DFT results

With r2SCAN+rVV10//rev-vdW-DF2, we obtain for the reaction CH3CCCCH3* → CH3CCCCH2* + H* on Mo(110) (remark: not checked against measurements) a ΔE_rxn (species adsorbed separately) of -0.15 eV.
Calculations on the reaction HfCpCl3 → Hf(C5H5)Cl2* + Cl* (HfCpCl3 = trichloro(cyclopentadienyl)hafnium) at a full inhibitor layer of (dimethylamino)trimethylsilane (bound by SiMe3(NMe2) → SiC5H14N* + ½ H2; 1.9 per nm²) on bare Ru(0001) slab (1.57 nm² cell) with rev-vdW-DF2//r2SCAN+rVV10 (remark: not checked against measurements; the inhibitors move aside, over an unknown barrier) yield a ΔE_r for forming the adsorbed products from the non-interacting reactants of -0.91 eV.